Simulation summary

| Formula | Space group | Functional | Remark | Result |
|---|---|---|---|---|
| AgAu3Sr2Zn4 | P-4m2 | r2SCAN | - | reflectance at 450 nm 69 %; reflectance at 550 nm 72 %; reflectance at 633 nm 71 %; reflectance at 650 nm 72 % |
| EuO12Sr3Zr4 | Pm | r2SCAN | - | me* (DOS) 0.70 m₀; effective conduction band density of states (300 K) 1.5e+19 cm⁻³; separation between the lowest conduction band and the next one of the same spin 0.01 eV; energy separation to the opposite-spin conduction band minimum 0.04 eV; mh* (DOS) 37 m₀; valence-band effective DOS at 300 K 5.7e+21 cm⁻³ |
| La2PdAu | P21/m | r2SCAN | metallic, and in good metals electrons carry most of the heat | ratio of bulk to shear moduli (K/G) 5.76; longitudinal wave speed cL 3.08 km s⁻¹; transverse sound velocity 1.16 km s⁻¹; average sound velocity 1.31 km s⁻¹; TD 131 K; minimum lattice thermal conductivity 0.34 W/(m K) |
| Sr2Bi2Se5 | P-3m1 | r²SCAN+rVV10 | - | energy spacing of the two uppermost valence bands 0.79 eV |
| Hf2Pt9Zr | P4/mmm | r2SCAN | - | density of states at the Fermi level 0.053 per eV per atom |
| VNi3Ir | Cm | r2SCAN | - | density of states at the Fermi level 1.06 per eV per atom |
| ScHfCuGa | F-43m | r2SCAN | - | saturation magnetisation μ_0M_s 0.14 T; spin polarization at the Fermi level -10 % |
| Y6C2AsS3 | C2/m | r2SCAN | - | width of the hyperbolic region 0.00 eV; mean ε2 over 800–2500 nm (interband only, no Drude term) 0.85 |